r2SCAN predicts that PtCu3 [Pm-3m] (+1.5% uniaxial strain along [110]) has a D(E) averaged from about 0.2 eV below to about 0.2 eV above E_F of 0.421 states/eV per atom, a strain-induced change in total energy of 1.285 meV/atom and a uniaxial stress σ (positive in tension) of 2.243 GPa.